First-principles data

Calculations on the (101) tetragonal intermetallic BaPt4Al4 surface in I4/m, #87 (d_slab = 8.2 Å) with DFT (r2SCAN) (remark: doubtful) yield a DOS within ~0.2 eV of EF of 0.395 states/eV per atom.